Simulation summary

compound & space group & case & method & remark & result \\
\hline
wurtzite ZnO & P6$_3$mc & In–vacancy defect pair (In$_\text{Zn}$–V$_\text{Zn}$), lowest-energy structure taken separately for each charge & HSE06 & not checked against measurements & formation enthalpy change ΔH$_f$ of the defect (q = +1, E$_F$ = E$_{VBM}$) at -1.5% hydrostatic volumetric strain 142 meV; formation enthalpy change ΔH$_f$ of the defect (q = +1, E$_F$ = E$_{VBM}$) at +1.5% hydrostatic volumetric strain -160 meV; ΔE$_{form}$ (-2% biaxial strain, (001) plane, q = +1, E$_F$ at VBM) 265 meV; ΔE$_{form}$ (+2% biaxial strain, (001) plane, q = +1, E$_F$ at VBM) -390 meV; E$_{form}$(ε = -1%) − E$_{form}$(ε = 0), uniaxial σ ∥ [100], q = +1, E$_F$ = E$_V$, lowest-energy orientation 58 meV; E$_{form}$(ε = +1%) − E$_{form}$(ε = 0), uniaxial σ ∥ [100], q = +1, E$_F$ = E$_V$, lowest-energy orientation -36 meV \\
rutile SnO2 & P42/mnm & Os on Sn's site, in its lowest form at each charge & HSE06 & not checked against measurements & formation enthalpy change ΔH$_f$ of the defect (q = +2, E$_F$ = E$_{VBM}$) at -1.5% hydrostatic volumetric strain -98 meV; formation enthalpy change ΔH$_f$ of the defect (q = +2, E$_F$ = E$_{VBM}$) at +1.5% hydrostatic volumetric strain 89 meV; ΔE$_{form}$ (-2% biaxial strain, (001) plane, q = +2, E$_F$ at VBM) -310 meV; ΔE$_{form}$ (+2% biaxial strain, (001) plane, q = +2, E$_F$ at VBM) 237 meV; formation energy change ΔE$_{form}$ at the VBM for defect charge +2 (uniaxial stress ∥ [100], -1% strain) -34 meV; formation energy change ΔE$_{form}$ at the VBM for defect charge +2 (uniaxial stress ∥ [100], +1% strain) 24 meV \\
3C-GaP & - & Si–Si defect pair (Si$_\text{Ga}$–Si$_\text{Ga}$), lowest-energy structure taken separately for each charge & HSE06 & not checked against measurements & formation enthalpy change ΔH$_f$ of the defect (q = +1, E$_F$ = E$_{VBM}$) at -1.5% hydrostatic volumetric strain -56 meV; formation enthalpy change ΔH$_f$ of the defect (q = +1, E$_F$ = E$_{VBM}$) at +1.5% hydrostatic volumetric strain 53 meV; strain-induced change in formation energy of the defect in charge state +1 with the Fermi level at the valence band maximum, most favourable orientation, (001) biaxial strain of -2% -98 meV; strain-induced change in formation energy of the defect in charge state +1 with the Fermi level at the valence band maximum, most favourable orientation, (001) biaxial strain of +2% 54 meV; E$_{form}$(ε = -1%) − E$_{form}$(ε = 0), uniaxial σ ∥ [110], q = +1, E$_F$ = E$_V$, lowest-energy orientation 16 meV; E$_{form}$(ε = +1%) − E$_{form}$(ε = 0), uniaxial σ ∥ [110], q = +1, E$_F$ = E$_V$, lowest-energy orientation -52 meV \\
cubic diamond (C) & - & Be–vacancy defect pair (Be$_\text{C}$–V$_\text{C}$), lowest-energy structure taken separately for each charge & HSE06 & - & ΔE$_f$ (q = 0) at a hydrostatic volume change ΔV/V$_0$ = -1.5% 0 meV; ΔE$_f$ (q = 0) at a hydrostatic volume change ΔV/V$_0$ = +1.5% -15 meV; E$_f$(ε) − E$_f$(0) for charge state q = 0, biaxial strain ε = -2% in the (001) plane, most favorable orientation -76 meV; E$_f$(ε) − E$_f$(0) for charge state q = 0, biaxial strain ε = +2% in the (001) plane, most favorable orientation -108 meV; change in defect formation energy at -1% strain under uniaxial stress along [110] for charge state 0, most favorable orientation -92 meV; change in defect formation energy at +1% strain under uniaxial stress along [110] for charge state 0, most favorable orientation -102 meV \\
wurtzite AlN & - & Sc–Sc defect pair (Sc$_\text{Al}$–Sc$_\text{Al}$), lowest-energy structure taken separately for each charge & HSE06 & not checked against measurements & formation enthalpy change ΔH$_f$ of the defect (q = -1, E$_F$ = E$_{VBM}$) at -1.5% hydrostatic volumetric strain 330 meV; formation enthalpy change ΔH$_f$ of the defect (q = -1, E$_F$ = E$_{VBM}$) at +1.5% hydrostatic volumetric strain -323 meV; ΔE$_{form}$ (-2% biaxial strain, (001) plane, q = -1, E$_F$ at VBM) 850 meV; ΔE$_{form}$ (+2% biaxial strain, (001) plane, q = -1, E$_F$ at VBM) -925 meV; E$_{form}$(ε = -1%) − E$_{form}$(ε = 0), uniaxial σ ∥ [100], q = -1, E$_F$ = E$_V$, lowest-energy orientation 143 meV; E$_{form}$(ε = +1%) − E$_{form}$(ε = 0), uniaxial σ ∥ [100], q = -1, E$_F$ = E$_V$, lowest-energy orientation -173 meV \\
m-HfO$_2$ & - & Sc–Ta defect pair (Sc$_\text{Hf}$–Ta$_\text{Hf}$), lowest-energy structure taken separately for each charge & HSE06 & the supercell may bias an open shell's anisotropy; not checked against measurements & formation enthalpy change ΔH$_f$ of the defect (q = -1, E$_F$ = E$_{VBM}$) at -1.5% hydrostatic volumetric strain -12 meV; formation enthalpy change ΔH$_f$ of the defect (q = -1, E$_F$ = E$_{VBM}$) at +1.5% hydrostatic volumetric strain 30 meV; ΔE$_{form}$ (-2% biaxial strain, (001) plane, q = -1, E$_F$ at VBM) -7 meV; ΔE$_{form}$ (+2% biaxial strain, (001) plane, q = -1, E$_F$ at VBM) 6 meV; formation energy change ΔE$_{form}$ at the VBM for defect charge -1 (uniaxial stress ∥ [100], -1% strain) 36 meV; formation energy change ΔE$_{form}$ at the VBM for defect charge -1 (uniaxial stress ∥ [100], +1% strain) -36 meV \\
HfZrO4 & Pc & La on Zr's site next to a vacancy of O, an ordered alloy, in its lowest form at each charge & HSE06 & not checked against measurements & formation enthalpy change ΔH$_f$ of the defect (q = -1, E$_F$ = E$_{VBM}$) at -1.5% hydrostatic volumetric strain 192 meV; formation enthalpy change ΔH$_f$ of the defect (q = -1, E$_F$ = E$_{VBM}$) at +1.5% hydrostatic volumetric strain -188 meV; ΔE$_{form}$ (-2% biaxial strain, (001) plane, q = -1, E$_F$ at VBM) 312 meV; ΔE$_{form}$ (+2% biaxial strain, (001) plane, q = -1, E$_F$ at VBM) -313 meV; formation energy change ΔE$_{form}$ at the VBM for defect charge -1 (uniaxial stress ∥ [100], -1% strain) 20 meV; formation energy change ΔE$_{form}$ at the VBM for defect charge -1 (uniaxial stress ∥ [100], +1% strain) -23 meV \\
cubic BAs & - & Sb-for-B substitution, lowest-energy structure taken separately for each charge & HSE06 & not checked against measurements & formation enthalpy change ΔH$_f$ of the defect (q = +2, E$_F$ = E$_{VBM}$) at -1.5% hydrostatic volumetric strain 348 meV; formation enthalpy change ΔH$_f$ of the defect (q = +2, E$_F$ = E$_{VBM}$) at +1.5% hydrostatic volumetric strain -338 meV; strain-induced change in formation energy of the defect in charge state +2 with the Fermi level at the valence band maximum, most favourable orientation, (001) biaxial strain of -2% 928 meV; strain-induced change in formation energy of the defect in charge state +2 with the Fermi level at the valence band maximum, most favourable orientation, (001) biaxial strain of +2% -296 meV; E$_{form}$(ε = -1%) − E$_{form}$(ε = 0), uniaxial σ ∥ [110], q = +2, E$_F$ = E$_V$, lowest-energy orientation 312 meV; E$_{form}$(ε = +1%) − E$_{form}$(ε = 0), uniaxial σ ∥ [110], q = +2, E$_F$ = E$_V$, lowest-energy orientation -75 meV \\
zincblende InP & F$\bar{4}$3m & W-for-In substitution, lowest-energy structure taken separately for each charge & HSE06 & - & formation enthalpy change ΔH$_f$ of the defect (q = +1, E$_F$ = E$_{VBM}$) at -1.5% hydrostatic volumetric strain -48 meV; formation enthalpy change ΔH$_f$ of the defect (q = +1, E$_F$ = E$_{VBM}$) at +1.5% hydrostatic volumetric strain 47 meV; ΔE$_{form}$ (-2% biaxial strain, (001) plane, q = +1, E$_F$ at VBM) 8 meV; ΔE$_{form}$ (+2% biaxial strain, (001) plane, q = +1, E$_F$ at VBM) 181 meV; formation energy change ΔE$_{form}$ at the VBM for defect charge +1 (uniaxial stress ∥ [110], -1% strain) 36 meV; formation energy change ΔE$_{form}$ at the VBM for defect charge +1 (uniaxial stress ∥ [110], +1% strain) 46 meV \\
alpha-Al2O3 & R-3c & C on O's site next to Y on Al's site, in its lowest form at each charge & HSE06 & the supercell may bias an open shell's anisotropy; not checked against measurements & ΔE$_f$ (q = 0) at a hydrostatic volume change ΔV/V$_0$ = -1.5% 441 meV; ΔE$_f$ (q = 0) at a hydrostatic volume change ΔV/V$_0$ = +1.5% -432 meV; formation enthalpy change of the defect in charge state 0 with -2% equibiaxial strain in the (001) plane 1063 meV; formation enthalpy change of the defect in charge state 0 with +2% equibiaxial strain in the (001) plane -1030 meV; change in defect formation energy at -1% strain under uniaxial stress along [100] for charge state 0, most favorable orientation 151 meV; change in defect formation energy at +1% strain under uniaxial stress along [100] for charge state 0, most favorable orientation -220 meV \\
4H-SiC & - & Ti–F defect pair (Ti$_\text{Si}$–F$_\text{i}$), lowest-energy structure taken separately for each charge & HSE06 & not checked against measurements & formation enthalpy change ΔH$_f$ of the defect (q = +1, E$_F$ = E$_{VBM}$) at -1.5% hydrostatic volumetric strain 330 meV; formation enthalpy change ΔH$_f$ of the defect (q = +1, E$_F$ = E$_{VBM}$) at +1.5% hydrostatic volumetric strain -319 meV; ΔE$_{form}$ (-2% biaxial strain, (001) plane, q = +1, E$_F$ at VBM) 676 meV; ΔE$_{form}$ (+2% biaxial strain, (001) plane, q = +1, E$_F$ at VBM) -473 meV; E$_{form}$(ε = -1%) − E$_{form}$(ε = 0), uniaxial σ ∥ [100], q = +1, E$_F$ = E$_V$, lowest-energy orientation 177 meV; E$_{form}$(ε = +1%) − E$_{form}$(ε = 0), uniaxial σ ∥ [100], q = +1, E$_F$ = E$_V$, lowest-energy orientation -82 meV \\
zircon-type HfSiO$_4$ & - & Al–P defect pair (Al$_\text{Si}$–P$_\text{Si}$), lowest-energy structure taken separately for each charge & HSE06 & the supercell may bias an open shell's anisotropy; not checked against measurements & formation enthalpy change ΔH$_f$ of the defect (q = +1, E$_F$ = E$_{VBM}$) at -1.5% hydrostatic volumetric strain 77 meV; formation enthalpy change ΔH$_f$ of the defect (q = +1, E$_F$ = E$_{VBM}$) at +1.5% hydrostatic volumetric strain -76 meV; ΔE$_{form}$ (-2% biaxial strain, (001) plane, q = +1, E$_F$ at VBM) 99 meV; ΔE$_{form}$ (+2% biaxial strain, (001) plane, q = +1, E$_F$ at VBM) -94 meV; E$_{form}$(ε = -1%) − E$_{form}$(ε = 0), uniaxial σ ∥ [100], q = +1, E$_F$ = E$_V$, lowest-energy orientation -10 meV; E$_{form}$(ε = +1%) − E$_{form}$(ε = 0), uniaxial σ ∥ [100], q = +1, E$_F$ = E$_V$, lowest-energy orientation -58 meV \\
diamond cubic Si & - & Au–S defect pair (Au$_\text{Si}$–S$_\text{Si}$), lowest-energy structure taken separately for each charge & HSE06 & - & ΔE$_f$ (q = 0) at a hydrostatic volume change ΔV/V$_0$ = -1.5% 22 meV; ΔE$_f$ (q = 0) at a hydrostatic volume change ΔV/V$_0$ = +1.5% -28 meV; E$_f$(ε) − E$_f$(0) for charge state q = 0, biaxial strain ε = -2% in the (001) plane, most favorable orientation -81 meV; E$_f$(ε) − E$_f$(0) for charge state q = 0, biaxial strain ε = +2% in the (001) plane, most favorable orientation -160 meV; change in defect formation energy at -1% strain under uniaxial stress along [110] for charge state 0, most favorable orientation -55 meV; change in defect formation energy at +1% strain under uniaxial stress along [110] for charge state 0, most favorable orientation -52 meV \\
zincblende ZnTe & - & P–H defect pair (P$_\text{Te}$–H$_\text{i}$), lowest-energy structure taken separately for each charge & HSE06 & the pair may not be bound; not checked against measurements & formation enthalpy change ΔH$_f$ of the defect (q = -2, E$_F$ = E$_{VBM}$) at -1.5% hydrostatic volumetric strain -63 meV; formation enthalpy change ΔH$_f$ of the defect (q = -2, E$_F$ = E$_{VBM}$) at +1.5% hydrostatic volumetric strain 53 meV; strain-induced change in formation energy of the defect in charge state -2 with the Fermi level at the valence band maximum, most favourable orientation, (001) biaxial strain of -2% -219 meV; strain-induced change in formation energy of the defect in charge state -2 with the Fermi level at the valence band maximum, most favourable orientation, (001) biaxial strain of +2% -159 meV; E$_{form}$(ε = -1%) − E$_{form}$(ε = 0), uniaxial σ ∥ [110], q = -2, E$_F$ = E$_V$, lowest-energy orientation -128 meV; E$_{form}$(ε = +1%) − E$_{form}$(ε = 0), uniaxial σ ∥ [110], q = -2, E$_F$ = E$_V$, lowest-energy orientation -46 meV \\
zinc-blende GaAs & F-43m & As on Ga's site next to Be on Ga's site, in its lowest form at each charge & HSE06 & - & ΔE$_f$ (q = 0) at a hydrostatic volume change ΔV/V$_0$ = -1.5% -46 meV; ΔE$_f$ (q = 0) at a hydrostatic volume change ΔV/V$_0$ = +1.5% 42 meV; E$_f$(ε) − E$_f$(0) for charge state q = 0, biaxial strain ε = -2% in the (001) plane, most favorable orientation -84 meV; E$_f$(ε) − E$_f$(0) for charge state q = 0, biaxial strain ε = +2% in the (001) plane, most favorable orientation 53 meV; change in defect formation energy at -1% strain under uniaxial stress along [110] for charge state 0, most favorable orientation -27 meV; change in defect formation energy at +1% strain under uniaxial stress along [110] for charge state 0, most favorable orientation 5 meV \\
beta-Si$_3$N$_4$ & - & P–Ti defect pair (P$_\text{Si}$–Ti$_\text{Si}$), lowest-energy structure taken separately for each charge & HSE06 & the supercell may bias an open shell's anisotropy; not checked against measurements & ΔE$_f$ (q = 0) at a hydrostatic volume change ΔV/V$_0$ = -1.5% 140 meV; ΔE$_f$ (q = 0) at a hydrostatic volume change ΔV/V$_0$ = +1.5% -143 meV; formation enthalpy change of the defect in charge state 0 with -2% equibiaxial strain in the (001) plane 93 meV; formation enthalpy change of the defect in charge state 0 with +2% equibiaxial strain in the (001) plane -175 meV; change in defect formation energy at -1% strain under uniaxial stress along [100] for charge state 0, most favorable orientation -18 meV; change in defect formation energy at +1% strain under uniaxial stress along [100] for charge state 0, most favorable orientation -60 meV \\
MgO & Fm$\bar{3}$m & N–Na defect pair (N$_\text{O}$–Na$_\text{Mg}$), lowest-energy structure taken separately for each charge & HSE06 & the supercell may bias an open shell's anisotropy; not checked against measurements & formation enthalpy change ΔH$_f$ of the defect (q = +3, E$_F$ = E$_{VBM}$) at -1.5% hydrostatic volumetric strain 394 meV; formation enthalpy change ΔH$_f$ of the defect (q = +3, E$_F$ = E$_{VBM}$) at +1.5% hydrostatic volumetric strain -393 meV; strain-induced change in formation energy of the defect in charge state +3 with the Fermi level at the valence band maximum, most favourable orientation, (001) biaxial strain of -2% 707 meV; strain-induced change in formation energy of the defect in charge state +3 with the Fermi level at the valence band maximum, most favourable orientation, (001) biaxial strain of +2% -747 meV; E$_{form}$(ε = -1%) − E$_{form}$(ε = 0), uniaxial σ ∥ [110], q = +3, E$_F$ = E$_V$, lowest-energy orientation 197 meV; E$_{form}$(ε = +1%) − E$_{form}$(ε = 0), uniaxial σ ∥ [110], q = +3, E$_F$ = E$_V$, lowest-energy orientation -106 meV \\
β-Ga$_2$O$_3$ & C2/m & Ca–Ge defect pair (Ca$_\text{Ga}$–Ge$_\text{Ga}$), lowest-energy structure taken separately for each charge & HSE06 & the supercell may bias an open shell's anisotropy; not checked against measurements & formation enthalpy change ΔH$_f$ of the defect (q = +1, E$_F$ = E$_{VBM}$) at -1.5% hydrostatic volumetric strain 204 meV; formation enthalpy change ΔH$_f$ of the defect (q = +1, E$_F$ = E$_{VBM}$) at +1.5% hydrostatic volumetric strain -210 meV; ΔE$_{form}$ (-2% biaxial strain, (001) plane, q = +1, E$_F$ at VBM) 403 meV; ΔE$_{form}$ (+2% biaxial strain, (001) plane, q = +1, E$_F$ at VBM) -353 meV; formation energy change ΔE$_{form}$ at the VBM for defect charge +1 (uniaxial stress ∥ [100], -1% strain) 50 meV; formation energy change ΔE$_{form}$ at the VBM for defect charge +1 (uniaxial stress ∥ [100], +1% strain) -48 meV \\
zincblende GaSb & F$\bar{4}$3m & Sc-for-Ga substitution, lowest-energy structure taken separately for each charge & HSE06 & not checked against measurements & ΔE$_f$ (q = 0) at a hydrostatic volume change ΔV/V$_0$ = -1.5% 78 meV; ΔE$_f$ (q = 0) at a hydrostatic volume change ΔV/V$_0$ = +1.5% -74 meV; formation enthalpy change of the defect in charge state 0 with -2% equibiaxial strain in the (001) plane 103 meV; formation enthalpy change of the defect in charge state 0 with +2% equibiaxial strain in the (001) plane -127 meV; ΔE$_f$ (q = 0) at -1% strain under uniaxial stress along [110] 26 meV; ΔE$_f$ (q = 0) at +1% strain under uniaxial stress along [110] -31 meV \\